{"formula": "neutral Al atom interacting with a neutral K atom in vacuum", "case": "state: lowest found, energy reference: free atoms", "xc": "scalar-relativistic LDA", "remark": "not checked against measurements", "interaction energy (0.9 Å apart) [eV]": 111.0, "interaction energy (1 Å apart) [eV]": 77.40, "interaction energy (1.1 Å apart) [eV]": 52.47, "interaction energy (1.2 Å apart) [eV]": 35.32, "interaction energy (1.3 Å apart) [eV]": 23.90, "interaction energy (1.4 Å apart) [eV]": 16.38}
{"formula": "neutral Y atom interacting with a neutral Hf atom in vacuum", "case": "state: lowest found, energy reference: free atoms", "xc": "scalar-relativistic MP2", "remark": "not checked against measurements; lacks spin-orbit coupling, which matters here; far from CCSD(T), as second order isn't enough", "interaction energy (1.6 Å apart) [eV]": 14.12}
{"formula": "neutral Ag atom interacting with a neutral Pb atom in vacuum", "case": "state: lowest found, energy reference: free atoms", "xc": "scalar-relativistic r2SCAN", "remark": "not checked against measurements; lacks spin-orbit coupling, which matters here", "interaction energy (1.2 Å apart) [eV]": 139.7, "interaction energy (1.3 Å apart) [eV]": 90.55, "interaction energy (1.4 Å apart) [eV]": 58.32, "interaction energy (1.5 Å apart) [eV]": 37.42, "interaction energy (1.6 Å apart) [eV]": 23.82, "interaction energy (1.8 Å apart) [eV]": 8.869}
{"formula": "an isolated pair of neutral F and Tc atoms", "case": "lowest electronic state found, relative to the separate atoms", "xc": "scalar-relativistic Hartree-Fock", "remark": "not checked against measurements", "interaction energy (1.1 Å apart) [eV]": 30.18, "interaction energy (1.2 Å apart) [eV]": 18.87, "interaction energy (1.3 Å apart) [eV]": 10.56, "interaction energy (1.4 Å apart) [eV]": 5.125, "interaction energy (1.5 Å apart) [eV]": 1.804, "interaction energy (1.6 Å apart) [eV]": -0.623}